Calculated properties

With PBEsol on HSE06 geometries, we obtain for a nearest-neighbor In_Hf–H_i pair in monoclinic hafnium oxide (charge -1, spin 1/2, about C1 symmetry, nucleus: Hf with 7 O at 2.05 to 2.23 Å, 3.35 Å from the atom with the most spin) (remark: hardly checked against measurements for such a metal; this charge is never the stable one; the orbital term is left out, and may be large; the isotropic part lacks core polarization) an isotropic component of the ¹⁷⁷Hf hyperfine tensor of 15.9 MHz and a ¹⁷⁷Hf dipolar HFC A_dip (A∥ = A_iso + 2A_dip) of -1.12 MHz.
With r²SCAN on r²SCAN+rVV10 geometries, we obtain for a C atom (in C5H7NiO2; bonded to O and 2 C; one of 2 alike) of the adsorbed product of the step Si-H* + Ni(acac)2 → Si-Ni(acac)* + Hacac on Si(100)-(2×1), with one H on each dimer atom (coverage 0.85 per nm²) (remark: the product may have lower forms; less sure, as electrons probably drifted into a level that the hole pulls down) a C Bader charge (core-hole state, incl. hole charge) of -0.42 e and a Bader electron gain ΔN of the adsorbate in response to core ionization (overestimates the transferred charge) of 0.42.
Calculations on a single W adatom on Cu(111) with 0.25 ML Zr substituted into the top layer with transition-state theory on PBEsol with r²SCAN+rVV10's prefactor (remark: not checked against measurements; the adatom is metastable, as it's lower once it enters or rearranges the surface; the added element's arrangement is assumed; only a scale, as the barrier is under 3 kT) yield a single-path hopping rate in the most favorable direction at 25 °C of 3.9e+11 s⁻¹, a single-path hopping rate in the most favorable direction at 100 °C of 4.9e+11 s⁻¹, a single-path hopping rate in the most favorable direction at 250 °C of 6.3e+11 s⁻¹ and a single-path hopping rate in the most favorable direction at 400 °C of 7.3e+11 s⁻¹.
With binary-encounter-Bethe (BEB) theory on Hartree-Fock orbitals with an ωB97M-V threshold, we obtain for gaseous PH(CF3) (name: hydrido(trifluoromethyl)phosphorus) (remark: this method missed its lab check) a peak electron-impact TICS of 7.44 Å².
Calculations on the reaction AlH(CH3)2F* → AlH(CH3)2* + F* on Al/Ru-terminated RuAl(110) with harmonic transition-state theory on rev-vdW-DF2 (remark: this method missed its lab check on barriers; the barrier may be too low, as DFT didn't follow the whole path) yield a log10(k_1/s⁻¹), forward step, T = 200 °C of 4.9, a log10(k_1/s⁻¹), forward step, T = 300 °C of 6.4, a log10(k_1/s⁻¹), forward step, T = 400 °C of 7.4 and a log10 of the backward rate constant in site⁻¹ s⁻¹ at 300 °C and unit coverages of 5.5.
Calculations on the ligand transfer F* + TiCl4 → Cl* + TiFCl3, which hands Cl to a top Y atom (originally bonded to 3 O and 3 F) on fluorinated bixbyite Y2O3(111), with 3.1 F per nm² (1.94 nm² cell) with r²SCAN+rVV10 (remark: the reagent may bind far more strongly at the surface's O) yield a zero-point energy correction to the pre-reaction adsorption energy of 0.01 eV.
Calculations on SiCl(CH3)2(NH2) + NH3 → SiCl(CH3)(NH2)2 + CH4 (gas-phase protonolysis) with r²SCAN-D4//ωB97X-D3(BJ) yield a reaction enthalpy ΔH_r (298 K) of -65.9 kJ mol⁻¹.
Calculations on [Pt(OH)4(H2O)2](aq) + C5H8O2(aq) = [Pt(C5H7O2)(OH)3(H2O)2](aq) + H2O (ligand, in any protonation state: acetylacetonate) with r²SCAN-D4/SMD//B3LYP-D4 with no outer waters (remark: not checked against measurements, and ωB97M-V/SMD's mean absolute error on binding constants is 9.3 log units) yield a log10(K_eq) at T = 25 °C of 7.8.
With r²SCAN, we obtain for an extra Co atom in amorphous ZrO2 (charge +1, mean over cells) (remark: not checked against measurements; a learned potential made the glass) a diffusion barrier for 10 Å of travel starting at the global-minimum site of 2.11 eV.
Calculations on an additional He atom in a-Ti37Al27C36 (ensemble average over cells) with r²SCAN on a learned potential's geometries (remark: a learned potential made the glass; too high, as those sites weren't relaxed in DFT) yield a median energy of its other sites above the most stable of 1.14 eV.
Calculations on a nearest-neighbor Al_C–Be_C pair in diamond (carbon) (charge +1, spin 1, about C3v symmetry, nucleus: Al with 1 Be at 1.94 Å and 6 C at 1.96 to 2.14 Å, part of the defect, 1.96 Å from the atom with the most spin) with PBEsol on HSE06 geometries (remark: the isotropic part lacks core polarization) yield a ²⁷Al isotropic hyperfine coupling constant of -26.8 MHz and an axial part b of the aluminum-27 hyperfine interaction (A∥ = A_iso + 2b) of -3.59 MHz.
Calculations on a C_O center in HZO (HfZrO4) in No. 7 (at an O site coordinated by 2 Hf and 2 Zr (mean distance 2.19 Å), magnetic moment 1 μB in charge state -1 and 0 μB in charge state -2) with DD-r²SCAN (remark: one charge is never the lowest (negative U); such barriers missed their lab check, and real ones can be far lower) yield a classical electron capture barrier at charge -1 from the configuration coordinate diagram of 0.89 eV and a ΔE_b for e⁻ capture (Marcus), initial charge state -1 of 0.86 eV.
With LAK on r²SCAN geometries, we obtain for an O atom (bonded to 3 Ga; 3.19 Å from the defect) at interstitial H (charge -1; as a hydroxyl; nearest metals Ga at 2.4 Å, Ga at 2.5 Å, Ga at 2.9 Å, Ga at 3.0 Å and Ga at 3.2 Å) in amorphous Ga-Zn oxide (Ga:Zn = 5:1) (remark: such values missed their lab check; a learned potential made the glass; metals trap two of the electrons; includes a lasting rearrangement of the glass; the sign means little, as η is near 1) a ¹⁷O NMR quadrupolar coupling parameter C_Q of 4.15 MHz.
Calculations on Ar migration by the interstitial mechanism in Ti in P63/mmc with r²SCAN (remark: not checked against measurements) yield a diffusion barrier in the (001) plane without zero-point correction of 0.93 eV and a migration energy E_m within the (001) plane including zero-point energy of 0.91 eV.
With r²SCAN+rVV10, we obtain for the reaction Al* + F* + HCOOH(g) → Al(HCOO)* + HF(g) at a top Al atom (originally bonded to 6 F) on α-AlF3(01-12) at its sixfold site (1.92 nm² cell) (remark: not checked against measurements) a reaction energy ΔE for taking up the ligand of -1.12 eV.
Calculations on the band of the rock of CH3 bonded to Si (the higher in wavenumber of 2 such; 2 modes per cell) at the reacting site after the step N-H* + SiMe3(NMe2) → N-SiMe2(NMe2)* + CH4 on β-Si3N4(0001) with 6.0 NH2/nm² and 6.0 NH/nm² (cell area 1.5 nm²) with rev-vdW-DF2 (remark: not checked against measurements; the product may have lower forms) yield an out-of-plane IR intensity per cell of 29 km/mol.
With r²SCAN+rVV10, we obtain for the reaction O-SiH2Me* + H2O → O-SiHMe(OH)* + H2 (co-reactant's ligand exchange; following O-H* + SiH3Me → O-SiH2Me* + H2; the grafted Si is bonded to one O of the surface) on α-cristobalite SiO2(101) with 4.9 single silanols per nm² (1.63 nm² cell) a new Si-O bond length in the product of 1.65 angstrom and a new H-O bond length in the product of 0.98 angstrom.
With HSE06, we obtain for Ge on Ti's site in rutile TiO2 in P42/mnm (remark: this charge state isn't settled) a shortest Ge–O separation, defect charge +2 of 1.77 angstrom and a Ge off-site displacement, q = +2 of 0.27 angstrom.
Calculations on an O atom (neighbours In at 2.12 Å (which has 6 O), In at 2.15 Å (4 O), In at 2.22 Å (6 O), In at 2.33 Å (5 O); 2.38 Å from the defect) at an O vacancy (charge 0; the missing O was bonded to 4 In; nearest metals In at 1.6 Å, In at 1.9 Å, In at 2.0 Å, In at 2.7 Å and In at 3.6 Å) in a-In–Ga–Zn–O with cation ratio In:Ga:Zn = 4:1:1 with r²SCAN with a full core hole (remark: such values missed their lab check; a learned potential made the glass) yield an O K-edge XANES onset shift (same atom, with defect minus without) of -0.62 eV and an O K-edge XANES centroid shift (same atom, with defect minus without) of -0.33 eV.
Calculations on an ordered monolayer of the sulfonic acid C18H38O3S (R-SO3H → RSO3* + ½ H2, R = octadecyl) on bare Ir(111) (5.24 molecules per nm², 1 per cell) with rev-vdW-DF2 (remark: not checked against measurements) yield a bare-surface work function Φ_0 of 5.79 eV.
With r²SCAN on r²SCAN+rVV10 geometries, we obtain for a C atom (in a molecule with no bond to the surface; bonded to H and 2 C; one of 4 alike) of intact adsorbed benzotriazole on H_fcc/Ru(0001) at θ_H = 1 (adsorbate coverage of 0.99 per nm²) (remark: a charge-transfer final state, so the main line may lie higher) a C Bader charge (core-hole state, incl. hole charge) of -1.26 e and a Bader electron gain ΔN of the adsorbate in response to core ionization (overestimates the transferred charge) of 0.59.
With G0W0@ωB97X-D3(BJ)//ωB97X-D3(BJ), we obtain for gaseous InCl3(NH3) (name: amminetrichloroindium) an E_B of occupied level 1 (numbered from the HOMO, degenerate levels grouped) of 11.3 eV.
Calculations on Hf migration by the vacancy mechanism in NbSi2 in P6222 (on Nb's site, paired with a vacancy of Nb) with r²SCAN (remark: not checked against measurements; an upper bound; activation energies built on it missed their lab check) yield an E_m along [001] of 4.91 eV, an upper limit on the migration energy for diffusion in all three dimensions of 5.20 eV and a highest transition-state energy among the impurity hops, referenced to the ground-state impurity–vacancy complex of 4.17 eV.
With DD-r²SCAN, we obtain for a nearest-neighbor Ge_Al–Vac_N pair in wurtzite aluminum nitride (net spin moment: 1 μB for charge -1, 0 μB for charge -2, metastable defect configuration for charge -2) (remark: one charge is never the lowest (negative U); a lower electronic state was found; such values missed their lab check) a Franck–Condon energy E_FC in final charge state -1, from the ground-state geometry of initial charge state -2 of 1.12 eV, a Huang–Rhys S of the final charge state -1 after a vertical transition at the geometry of charge state -2 of 28, a ħω_eff, charge state q = -1, along the -1/-2 configuration coordinate of 35 meV, a Franck–Condon energy E_FC in final charge state -2, from the ground-state geometry of initial charge state -1 of 0.87 eV, a Huang–Rhys S of the final charge state -2 after a vertical transition at the geometry of charge state -1 of 25 and a ħω_eff, charge state q = -2, along the -1/-2 configuration coordinate of 29 meV.